Simulation summary

SCAN+rVV10 predicts that a neutral titanium vacancy (VTi) (next to 2 Ag, 7 Al, 3 Cu and 4 Ti) in Ti₄AgCu₃Al₄ (space group Amm2) (36-atom cell, from the pure elements) (remark: doubtful: it includes the strain energy of another functional's geometry) has an E_form of 2.89 eV.
mBEEF gives neutral cadmium on the tin site (CdSn) in CdSnZnO₃ (space group P2₁/m) (24-atom cell, from the pure elements) (remark: doubtful: it includes the strain energy of another functional's geometry) an E_form of 1.45 eV.
DFT (r2SCAN) gives a neutral silicon vacancy (VSi) (5-fold site) in MgNiSi₃ (space group I4mm) (25-atom cell, from the pure elements) an E_form of 1.22 eV.
DFT (PBEsol) gives a neutral cobalt vacancy (VCo) (11-fold site) in CaCo₆Sb₄ (space group P-6m2) (33-atom cell, from the pure elements) an E_form of 0.27 eV.
hybrid DFT (HSE06) gives a neutral silicon vacancy (VSi) (site 3 of 4) in SnGeSi₄ (space group P-3m1) (36-atom cell, from the pure elements) (remark: doubtful: it includes the strain energy of another functional's geometry) an E_form of 3.72 eV.
DFT (PBEsol) gives a neutral scandium vacancy (VSc) in yttrium orthoscandate (space group R-3) (40-atom cell, from the pure elements) an E_form of 13.78 eV.
DFT (PBEsol) gives neutral phosphorus on the aluminum site (PAl) (site 2 of 2) in In₂AlP₃ (space group Pm) (24-atom cell, from the pure elements) an E_form of 2.73 eV.
DFT (PBEsol) gives a neutral mercury vacancy (VHg) (next to 1 S and 3 Se) in Cd₄Hg₃S₆Se (space group R3m) (42-atom cell, from the pure elements) an E_form of 2.06 eV.
hybrid DFT (HSE06) gives a neutral H vacancy in a sheet of LaHI2 (64-atom cell, from the pure elements) an E_form of 1.02 eV.
r2SCAN+D3(BJ) predicts that a neutral Sn-on-S antisite (site 1 of 8) in ZrTi2SnS8 (space group P3m1) (36-atom cell, from the pure elements) has an E_form of 1.73 eV.
r2SCAN-L predicts that a neutral magnesium vacancy (VMg) in BaMgSi (space group Pnma) (24-atom cell, from the pure elements) (remark: doubtful: it includes the strain energy of another functional's geometry) has an E_form of 1.55 eV.
DFT (r2SCAN) gives neutral antimony on the arsenic site (SbAs) in Al₆P₃AsSb₂ (space group P3m1) (48-atom cell, from the pure elements) an E_form of 1.00 eV.